According to r²SCAN, ordered Hf₀.₅Ti₀.₅Mn (space group Fm3̄m) has a volume of 16 Å³ per atom.
At the r²SCAN level, Y₃Au₄Sn₄ (space group Immm) shows a reflectance (450 nm) of 53 %, a reflectance (550 nm) of 51 %, a reflectance (633 nm) of 54 % and a reflectance (650 nm) of 54 %.